First-principles data

Pb₂MgSe₂Te (P3̄m1, #164) | DFT (r2SCAN) | minimum optical phonon frequency ω_min at the Γ point (imaginary modes negative): 48.14 cm-1
cubic BaTiO₃ (Pm3̄m, #221), (001) in-plane biaxial strain of -2.4% | PET-MAD-S 1.6 (machine-learned potential) | minimum optical phonon frequency ω_min at the Γ point (imaginary modes negative): -245.9 cm-1
Ge₂Si₉C (P3m1, #156) | PET-MAD-S 1.6 (machine-learned potential) | minimum optical phonon frequency ω_min at the Γ point (imaginary modes negative): 62.83 cm-1
ordered Li₃OCl₀.₅Br₀.₅ (P4/mmm, #123), under uniaxial strain of +3.6% in the [001] direction, other dimensions fixed | DFT (PBE) | minimum optical phonon frequency ω_min at the Γ point (imaginary modes negative): 99.63 cm-1 | one-third of the trace of the high-frequency dielectric tensor: 3.352 | n∞ (orientational average): 1.831 | optical birefringence (extraordinary minus ordinary): 0.008
PdAs₂ (C2/c, #15) | PET-OMat-S (machine-learned potential) | minimum optical phonon frequency ω_min at the Γ point (imaginary modes negative): 70.56 cm-1
TaW₃ (Pm3̄n, #223) | EAM (force field) | minimum optical phonon frequency ω_min at the Γ point (imaginary modes negative): 103.9 cm-1
high tridymite (SiO₂), uniaxial [0001] strain of +0.8% | Vashishta (force field) | minimum optical phonon frequency ω_min at the Γ point (imaginary modes negative): -149.1 cm-1
Ga₃NPAs (Imm2, #44) | DFT (r2SCAN) | minimum optical phonon frequency ω_min at the Γ point (imaginary modes negative): 84.05 cm-1
CoAl2O4 (Fd-3m), +3.6% biaxial strain in the (001) plane | DFT (PBEsol) | minimum optical phonon frequency ω_min at the Γ point (imaginary modes negative): 172.7 cm-1
RhAl₃ (P6̄m2, #187) | PET-OMat-S (machine-learned potential) | minimum optical phonon frequency ω_min at the Γ point (imaginary modes negative): 84.55 cm-1
ordered Hf₀.₂₅Zr₀.₇₅S₂ (Cmmm, #65) | MACE-MPA-0 (machine-learned potential) (remark: doubtful: it relaxed to a cell whose proportions differ from the given one's by over 8%) | minimum optical phonon frequency ω_min at the Γ point (imaginary modes negative): -110.2 cm-1
B2NP (Cm) | MACE-MPA-0 (machine-learned potential) | minimum optical phonon frequency ω_min at the Γ point (imaginary modes negative): 218.6 cm-1
ordered Mg₀.₇₅Zn₀.₂₅O (Cmmm, #65), (001) in-plane biaxial strain of -3% | rigid-ion Morse (force field) | minimum optical phonon frequency ω_min at the Γ point (imaginary modes negative): 178.2 cm-1
Li₂CuAs (Fm3̄m, #225) | r2SCAN+D3(BJ) | minimum optical phonon frequency ω_min at the Γ point (imaginary modes negative): 64.39 cm-1
LiTaO3 (Cmcm) | DFT (PBEsol) | minimum optical phonon frequency ω_min at the Γ point (imaginary modes negative): 66.22 cm-1
Ga₃Al₄NAs₆ (R3m, #160) | PET-OMAD-S+D3(BJ) (machine-learned potential) | minimum optical phonon frequency ω_min at the Γ point (imaginary modes negative): 32.41 cm-1
AuAgZn2 (Fm-3m), +0.8% biaxial strain in the (001) plane | SevenNet-l3i5 (machine-learned potential) | minimum optical phonon frequency ω_min at the Γ point (imaginary modes negative): 80.31 cm-1
Al₃AsSb₂ (P3m1, #156), (101̄0) in-plane biaxial strain of -3% | PET-OMAD-S (machine-learned potential) | minimum optical phonon frequency ω_min at the Γ point (imaginary modes negative): 38.12 cm-1
CsCdF₃ (Pm3̄m, #221), cell parameters taken from CsMgF₃ | DFT (PBEsol) | minimum optical phonon frequency ω_min at the Γ point (imaginary modes negative): 31.89 cm-1 | one-third of the trace of the high-frequency dielectric tensor: 2.898 | n∞ (orientational average): 1.702 | optical birefringence (extraordinary minus ordinary): 0.000
InAs (P6₃mc, #186), cell parameters taken from InSb | PET-OMAD-S (machine-learned potential) | minimum optical phonon frequency ω_min at the Γ point (imaginary modes negative): 48.51 cm-1
B1 CsF, (001) in-plane biaxial strain of +2% | PBEsol+D3 | minimum optical phonon frequency ω_min at the Γ point (imaginary modes negative): 91.59 cm-1
ordered In₀.₅Al₀.₅As₀.₅Sb₀.₅ (R3m, #160) | DFT (PBE) | minimum optical phonon frequency ω_min at the Γ point (imaginary modes negative): 45.97 cm-1
YScAl2O6 (P-3m1) | MACE-MPA-0+D3(BJ) (machine-learned potential) | minimum optical phonon frequency ω_min at the Γ point (imaginary modes negative): 122.5 cm-1
ordered NaMg₀.₅Cd₀.₅ (P6₃/mmc, #194), under uniaxial strain of +4.5% in the [11̄00] direction, other dimensions fixed | DFT (LDA) | minimum optical phonon frequency ω_min at the Γ point (imaginary modes negative): 36.86 cm-1
CaZnO₂ (P3m1, #156) | MACE-MPA-0 (machine-learned potential) | minimum optical phonon frequency ω_min at the Γ point (imaginary modes negative): 104.9 cm-1
Sc2GaN3 (Immm) | DFT (LDA) | minimum optical phonon frequency ω_min at the Γ point (imaginary modes negative): 124.2 cm-1
ordered Si₀.₅Ge₀.₅ (R3̄m, #166), (101̄0) in-plane biaxial strain of +3% | DFT (LDA) | minimum optical phonon frequency ω_min at the Γ point (imaginary modes negative): 87.32 cm-1
GeSe, freestanding sheet, +2% equibiaxial in-plane strain | DFT (PBEsol) | minimum optical phonon frequency ω_min at the Γ point (imaginary modes negative): 70.66 cm-1
B4 MgO, uniaxial [11̄00] strain of -2.4% | MACE-MPA-0+D3(BJ) (machine-learned potential) | minimum optical phonon frequency ω_min at the Γ point (imaginary modes negative): 169.5 cm-1
AlS, freestanding sheet | DFT (r2SCAN) | minimum optical phonon frequency ω_min at the Γ point (imaginary modes negative): 89.57 cm-1
Li2CO3 (C2/m) | DFT (r2SCAN) | minimum optical phonon frequency ω_min at the Γ point (imaginary modes negative): -129.2 cm-1 | one-third of the trace of the high-frequency dielectric tensor: 2.521 | n∞ (orientational average): 1.588 [measured: Li2CO3 (monoclinic, C2/c): refractive index 1.43 (at 589 nm, lower of two listed values)]
LiAg₂Cd (Fm3̄m, #225) | DFT (r2SCAN) | minimum optical phonon frequency ω_min at the Γ point (imaginary modes negative): 86.93 cm-1